Simulation summary

Within hybrid DFT (HSE06), As₂BiCsZn₄ (P4/mmm) (+1% uniaxial strain along [001]) is found to have a lowest zone-centre optic mode frequency (negative when imaginary) of -38.98 1/cm.